First-principles data

1. the gas-phase protolysis Co(CH2CHCH2)(CO)3 + (CH3)2NNH2 → Co(CH3N(CH3)NH)(CO)3 + CH3CHCH2: ωB97X-D3(BJ) Co–C bond distance (reacting bond, first reactant) 1.99 Å, MBO(Co–C) for the reacting bond in the first reactant 1.93, Co partial charge in the first reactant (Hirshfeld scheme) -0.02 e, reacting H-N bond distance in reactant 2 1.01 Å, Mayer bond order of the reacting H-N bond in the second reactant 0.99
2. reaction intermediate of Co(CH₂CHCH₂)(CO)₃ + BCl₃ → CoCl(CO)₃ + BCl₂CH₂CHCH₂ (ligand exchange, gas phase), singlet state, old and new bonds both present: ωB97X-D3(BJ) Co–C separation for the bond that undergoes scission in the reaction 2.12 Å, Mayer bond order of the reaction's scissile Co–C bond 1.13, B–Cl separation for the bond that undergoes scission in the reaction 2.07 Å, Mayer bond order of the reaction's scissile B–Cl bond 0.67, r(Co–Cl) for the bond made in the reaction 2.27 Å, MBO(Co–Cl) for the bond formed during the reaction 0.70
3. the transition state of the gas-phase protolysis Co(CH2CHCH2)(CO)3 + (CH3)3CNH2 → Co((CH3)3CNH)(CO)3 + CH3CHCH2, triplet path: ωB97X-D3(BJ) length of the breaking Co–C bond 2.77 Å, MBO of the breaking Co–C bond 0.36, length of the breaking H–N bond 1.31 Å, MBO of the breaking H–N bond 0.41, bond-forming Co···N distance 2.01 Å, Co–N Mayer bond order (forming bond) 0.56